Computed values

monolayer PtTeS stacked on monolayer arsenene was studied in r2SCAN+rVV10 with HSE06 band edges (remark: this method failed a lab check: barrier for holes), where its valence band lineup (bottom layer measured from the top layer) equals 0.468 eV.